Computed values

4H-SiC in P63mc, Ni on C's site, 4H polytype, quasi-cubic (k) C site, charge +2, Ni relaxed off the site, like an interstitial beside a vacancy / GGA-PBEsol (remark: from a small supercell, whose images affect the defect strongly) / on-site force constant of Ni (softest direction) 8.9 eV/Å² / on-site force constant of Ni (intermediate direction) 17.0 eV/Å² / on-site force constant of Ni (stiffest direction) 17.5 eV/Å²